Simulation summary

| compound | case | theory | Wiberg bond index of the Zn–S bond to the leaving group | partial charge on the central Zn from IAO population analysis [e] | IAO partial charge of the leaving sulfur atom [e] | Wiberg bond index of the forming Zn–O bond |
|---|---|---|---|---|---|---|
| first saddle point for oxidation of the Zn-S bond of Zn(OH)(H$_2$O)$_2$-SH, a cluster model of ZnS, by H$_2$O$_2$ in water | 3 further explicit waters, etchant at 1 mol/L, multistep oxidation; at this point: Zn-O forms and H transfer | ωB97M-V/SMD//B3LYP-D4 | 0.37 | 1.47 | -0.84 | 0.06 |